Simulation summary

We ran DFT (PBEsol) on V3Ag (Cmmm) and found that its bulk modulus is 175 GPa.
We ran PET-OMAD-S (machine-learned potential) on BaCaCu₂Ga₂ (P3̄m1) and found that its bulk modulus is 46 GPa.
We ran DFT (PBEsol) on Mg2RuAl (P63/mmc) and found that its bulk modulus is 90 GPa.
We ran DFT-LDA on HfTi₃CN₃ (Pm3̄m) and found that its bulk modulus is 308 GPa.
When BaCrNiAs₂ (I4̄m2) is calculated with DFT (PBEsol), the bulk modulus is 73 GPa.
When YGa₃O₆ (R3) is calculated with DFT (PBEsol), the bulk modulus is 179 GPa.
We ran r2SCAN meta-GGA on Cs₄Ag₂TaNbSe₈ (F222) and found that its bulk modulus is 15 GPa.
We ran PET-OMat-S (machine-learned potential) on Ti₂MoCu (P4/mmm) and found that its bulk modulus is 139 GPa.
When NiPbO₃ (R3̄) is calculated with HISS (remark: doubtful: it relaxed to a cell whose proportions differ from the given one's by over 8%), the bulk modulus is 26 GPa.
We ran PET-OMAD-S (machine-learned potential) on ordered In₀.₅Ga₀.₅Sb (P3m1) and found that its bulk modulus is 44 GPa.
We ran rVV10 on PdGa2S4 (C2/m) and found that its bulk modulus is 44 GPa.
We ran DFT (PBEsol) on Ni₃Zn₃Al (R3̄m) and found that its bulk modulus is 145 GPa.